Computed values

- tetragonal YCrRh$_6$ (P4/mmm, #123): GGA-PBEsol density 10.94 g/cm³, mean distance to the nearest neighbour 2.628 Å, lattice constant a 3.847 Å, lattice constant c 7.778 Å, mean distance from the Rh site to its 12 nearest neighbours 2.732 Å